r2SCAN run on rhombohedral AgTaO3 (space group R-3c, #167), Nb_Ta center, 1/8 substitution finished: cell length a = 5.525 Å, c-axis length = 13.79 Å, mean dopant–neighbour distance over the 6 closest atoms = 1.993 Å, relative change in mean atomic volume = -0.013 %
r2SCAN run on D03 Fe3Al, Mo_Al center, 1/8 substitution (remark: doubtful) finished: cell length a = 5.790 Å, mean dopant–neighbour distance over the 8 closest atoms = 2.493 Å, relative change in mean atomic volume = 0.627 %